Simulation summary

Zr5Ru (space group P4/mmm) / r2SCAN+D3(BJ) / DOS near EF (about ±0.2 eV): 0.952 states/eV per atom